BiAlIrO6 in P-31c by HSE06 → electronic permittivity 9.51, refractive index 3.08, birefringence 0.237, reflectance below the gap 0.260, electronic polarisability 19.2 Å³ per formula unit
PtCu<sub>3</sub>O<sub>6</sub> in R3 by HSE06 → electronic permittivity 16.3, refractive index 4.03, birefringence 0.048, reflectance below the gap 0.363, electronic polarisability 20.0 Å³ per formula unit